We ran r2SCAN on CdGeP2 (space group P-4m2) and found that its ρ is 4.56 g/cm³, its E<sub>hull</sub> (compound itself excluded from the hull) is 77 meV atom⁻¹ and its cohesive energy E<sub>c</sub> is 3.02 eV/atom. Experimentally, CdGeP2 (chalcopyrite, I-42d) has a density of 4.48 g/cm³.